Calculated properties

formula, system, functional, remark, average initial-state O 1s core-level binding energy shift relative to the same atoms in the defect-free structure [eV]
InGaZnO4 quenched into the amorphous state at 270 K ps⁻¹, "14 O atoms (those within 4 Å of the defect) at interstitial H (charge -1; as H on metal; nearest metals Zn at 1.7 Å, In at 1.8 Å, Zn at 2.9 Å, Ga at 3.2 Å and In at 3.4 Å)", r2SCAN, "not checked against measurements; a learned potential made the glass; usually not the lowest form at this charge; includes a lasting rearrangement of the glass; without the cell's charged background, about 0.2 eV higher per unit of positive charge", -0.04